Calculated properties

Si2Cl6 on the Si-terminated (110) surface of Mo3Si precovered with 14.8 F/nm², slab cell with a surface area of 1.35 nm²; rev-vdW-DF2 (remark: the surface itself rearranges; the layer rearranges into a lower form than its reference; may include a further rebuilding of the surface); longest Cl-Si bond length within the adsorbate 2.05 Å; Si-Si bond length within the adsorbate 2.34 Å
Ge(100) 2×1 with both atoms of every dimer bearing one I, etch step (*Ge)2(*GeI)GeI + I(g) → (*Ge)2GeI2 + *GeI• (I• breaking the Ge-Ge dimer bond), 1.28 nm² slab cell; HSE06-D3(BJ)//r²SCAN+rVV10 (remark: not checked against measurements; a ligand bridges two atoms, which the equation doesn't show; other bonds change too; the product isn't quite the equation's; without the halogen atom's spin-orbit coupling); reaction energy (from the separated reactants to the product) -0.33 eV
polar orthorhombic HfO2 (No. 29), strontium at the hafnium position, charge -1, spin 1/2, about C1 symmetry, nucleus: Sr with 8 O at 2.32 to 3.04 Å, part of the defect, 2.33 Å from the atom with the most spin; HSE (remark: this charge is never the stable one; the electron may be partly the host's own; the isotropic part lacks core polarization); isotropic ⁸⁷Sr hyperfine coupling a -19.1 MHz; axial ⁸⁷Sr hyperfine coupling b (A∥ = a + 2b) -7.06 MHz
InAs (space group F-43m) doped with 2.8×10²⁰ cm⁻³ Sc occupying 1.56% of the In sublattice, periodically repeated neutral impurity, at the pure host's r2SCAN+rVV10 lattice constants, SOC not included; TASK on r²SCAN geometries (remark: not checked against measurements); band velocity relative to the undoped band's (corrected for the array's band folding, conduction band, at the level that one electron per dopant would reach) 0.95; spectral weight kept by the unfolded band (conduction band, at the level that one electron per dopant would reach) 95 %; share of the band on Sc (conduction band, at the level that one electron per dopant would reach) 1.6 %; share of the band on the replaced atom before doping (conduction band, at the level that one electron per dopant would reach) 0.9 %
Ia-3 phase of In2O3 with manganese incorporated at 3.12% of its indium sites (9.5×10²⁰ dopants per cm³), neutral dopant in a periodic supercell, site coordinated by 6 O, undoped r2SCAN lattice parameters, site symmetry 2, without SOC; r²SCAN (remark: not checked against measurements; another form is close in energy, and other methods may prefer it; other states lie between the host-like edges); calculated change in the band gap on doping (between the host-like band edges) 0.064 eV
outward migration of boron at Mo(111), B coverage 1.9 nm⁻², lowest-energy subsurface site (depth ≤ 2.15 Å) → lowest-energy adsorption site; RPBE + harmonic transition-state theory on rescaled rev-vdW-DF2 geometries and vibrations (remark: not checked against measurements; a host atom moved far off its site; a whole plane shifted sideways, so it may depend on the slab's size); log10 of the rate constant in s⁻¹ (200 °C) -2.9; log10 of the rate constant in s⁻¹ (300 °C) -0.2; log10 of the rate constant in s⁻¹ (400 °C) 1.7
additional S atom in a-WN, one periodic cell, bottleneck saddle of the easiest infinite path, local environment N (2.17 Å), W (2.25, 2.26, 2.58, 2.64, 2.84 Å), ZPE-uncorrected; r²SCAN (remark: not checked against measurements; the glass itself settled at a site, which makes this unsure; a most stable site has a host atom moved to another place, and a lower one may have been missed; an unconverged hop may be higher; for H in metallic glasses such barriers are mostly above the measured ones; a learned potential made the glass); activation energy of diffusion 4.46 eV
CHCCH(CH)O* dissociation into CHCHO* and CHC* on Ir(100); harmonic transition-state theory on rev-vdW-DF2 (remark: this method missed its lab check on barriers); log10 of the forward rate constant in s⁻¹ (200 °C) 6.8; log10 of the forward rate constant in s⁻¹ (300 °C) 8.0; log10 of the forward rate constant in s⁻¹ (400 °C) 8.9; log10 of the backward rate constant in s⁻¹ (300 °C, per site at unit coverages) 0.5
α-quartz O2Si, complex of carbon at the oxygen position and interstitial lithium, charge 0, spin 1/2, about C1 symmetry, nucleus: Si with 3 O at 1.61 to 1.63 Å and 1 C at 1.83 Å, 1.83 Å from the atom with the most spin; PBEsol on HSE06 geometries; net spin on the atom (in its Voronoi cell) 0.018 electrons
hydroxylated β-Ga2O3(010) (5.8 terminal OH/nm², 5.8 bridging OH/nm²), surface Ga atom (bonded to 5 O, and to O of the adsorbate; 1.7 Å below the adsorbate-free surface's top heavy atom) beside reacted HCOOH (split into CHO2 (on Ga) and H (on O)), surface coverage 0.73 nm⁻²; r²SCAN on r²SCAN+rVV10 geometries (remark: other products may be lower); Bader charge of Ga (ground state) 2.01 e; Bader charge of Ga (with the core hole, counting its charge) 2.42 e
bare AlN(10-10), band of the rock of CH3 bonded to N (the higher in wavenumber of 2 such; 4 modes per cell) at the reacting site after the step Hf(NMe2)4 → Hf(NMe2)3* + NMe2*, 0.9 nm² cell; HSE06-D3(BJ) (remark: the product may have lower forms); harmonic wavenumber (intensity-weighted mean) 1277 cm-1
a-HfO2 on a-In2O3, Hf atom (bonded to 6 O at 2.11 to 2.23 Å and 1 F at 2.11 Å; bonded to the added F; 5.2 Å into the amorphous HfO2 from the interface) at an O vacancy with added F (charge +1; 5.5 Å into the amorphous HfO2 from the interface) in a stack; HSE06 ΔSCF (remark: atoms' shifts narrowly missed their lab check; one small model of the interface; the frozen core made Hf's shifts 21% too large in test molecules); core-level Hf 4f binding-energy shift (relative to the same atom without the defect) 0.62 eV
reaction Ru(CH2CHCHCH2)(PhEt)* → Ru(CH2CHCHCH2)* + PhEt* on Ru(0001) precovered with 7.5 H per nm², 1.59 nm² cell, PhEt: ethylbenzene; harmonic transition-state theory on optB88-vdW//rev-vdW-DF2 (remark: the same calculation in rev-vdW-DF2 missed its lab check on clean surfaces' barriers; a bond is so stretched that an adsorbate may be little more than its pieces; may be too fast, as any rise to the separated fragments isn't counted); log10 of the forward rate constant in s⁻¹ (200 °C) 12.6; log10 of the forward rate constant in s⁻¹ (300 °C) 12.7; log10 of the forward rate constant in s⁻¹ (400 °C) 12.7
inward transport of fluorine atoms at the (110)-oriented tungsten surface, adsorbed fluorine at 10.5 atoms per nm² (6 per cell), only the most loosely bound atom below the surface, moving from its most favorable site at most 2.15 Å deep to the most favorable one between 2.15 and 4.3 Å deep; BEEF-vdW on rescaled rev-vdW-DF2 geometries (remark: not checked against measurements; the saddle leads to a state with another adatom moved; not the effective barrier, as the route passes a lower minimum that would trap the atom); energy of the saddle point relative to the starting site (without zero-point energy) 1.83 eV
zinc-blende SiGe (F-43m), Ir on Si's site, an ordered alloy, charge 0, spin 1/2, about C3v symmetry, nucleus: Si with 4 Ge at 2.39 to 2.40 Å, 4.03 Å from the atom with the most spin, mean of 3 alike; HSE (remark: the isotropic part lacks core polarization); isotropic ²⁹Si hyperfine coupling a -45.3 MHz; axial ²⁹Si hyperfine coupling b (A∥ = a + 2b) -5.49 MHz
lone Pt ad-atom on Au(100); r²SCAN+rVV10; distance to the nearest Au atom (at its lowest site) 2.63 Å; height above the clean surface's outermost atom (at its lowest site) 1.40 Å; Bader charge (at its lowest site) -0.16 e; magnitude of its Hirshfeld spin moment (at its lowest site) 0.00 μB
Si3N4(0001) (β phase) covered by NH2 at 6.0 per nm² and NH at 6.0 per nm², etch step (*N)2(*NH)SiF + HF(g) → (*N)2SiF2···*NH2 (HF adding across the Si-N back bond (to *NH), with a neighbouring group of the surface as the proton's relay), 1.50 nm² slab cell; ωB97M-V//r²SCAN+rVV10 (remark: r2SCAN+rVV10 missed its lab check on barriers; a higher saddle may lie on the way; other bonds change too); activation barrier (from the adsorbed state) 1.44 eV; transition-state energy (relative to the separated reactants) 0.78 eV
amorphous In2O3, In atom (bonded to 4 O; 3.18 Å from the defect) at interstitial H (charge +1; as a hydroxyl; nearest metals In at 2.7 Å, In at 2.7 Å, In at 2.7 Å, In at 3.2 Å and In at 3.8 Å); r²SCAN (remark: such values missed their lab check, which had only other elements; a learned potential made the glass; the structure isn't a minimum in HSE06); quadrupole coupling C_Q of ¹¹⁵In -135 MHz; field-gradient asymmetry η 0.68
gaseous CF3COF, name: trifluoroacetyl fluoride; binary-encounter-Bethe (BEB) theory on G0W0 levels//ωB97X-D3(BJ) (remark: not checked against measurements); total electron-impact ionization cross section at 200 eV 8.04 Å²; total electron-impact ionization cross section at 500 eV 5.37 Å²; total electron-impact ionization cross section at 1000 eV 3.43 Å²
a 6-layer stack of MoS2 in AbA CaC AbA CaC AbA BcB stacking, sites lettered from the bottom, anions in capitals; HSE06 on r²SCAN+rVV10 geometries (remark: not checked against measurements); share of the conduction band minimum on layer 5 from the bottom 0.00 %; share of the conduction band minimum on layer 6 from the bottom 0.00 %
hydrolytic Si–O scission aided by NH3(aq) in the Si(CH3)2(OH)-OSi(OH)3 cluster representing a low-k SiCOH dielectric, associative attack at 1 molar etchant, with 3 more water molecules included explicitly; ωB97M-V/SMD//B3LYP-D4 (remark: this method missed its lab check; the change with temperature is unreliable); Gibbs energy barrier at 80 °C (largest rise from the reactants or any minimum reached first) 100.8 kJ/mol; log10 of the Eyring rate per bond in s⁻¹ (80 °C, 1 mol/L of etchant) -2.0
amorphous InGaZnO_x (In/Ga/Zn molar ratio 2/1/2), O atom (neighbours Zn at 2.05 Å (which has 4 O), In at 2.08 Å (4 O), In at 2.10 Å (6 O), In at 2.17 Å (5 O); 2.25 Å from the defect) at an O vacancy (charge +2; the missing O was bonded to 1 In and 3 Zn; nearest metals Zn at 1.9 Å, Zn at 2.4 Å, Zn at 2.4 Å, In at 2.6 Å and Zn at 3.1 Å), broadened by 1 eV, energy scale aligned to the experimental peak of ZnO; r²SCAN with a full core hole (remark: such values missed their lab check; a learned potential made the glass); onset of the O K-edge absorption (where the cross-section reaches 0.25 Mb) 531.73 eV; centroid of the O K-edge absorption (over 528 to 548 eV) 538.57 eV; peak energy of the O K-edge absorption (1st of 2 peaks) 533.9 eV; peak energy of the O K-edge absorption (2nd of 2 peaks) 538.3 eV
cubic CHf (No. 225), tin at the hafnium position; optB86b-vdW on r²SCAN geometries (remark: not checked against measurements); solution energy (against bulk Sn and bulk Hf) 6.11 eV
the aqueous reaction H2O2 + ZrF3(OSi(OH)3) → ZrF3(OOH) + Si(OH)4, undissociated molecules at 1 mol/L in pure water, no explicit solvent; ωB97M-V/C-PCM//B3LYP-D4 (remark: checked against only a few measurements); Gibbs energy of reaction at 25 °C -0.7 kJ/mol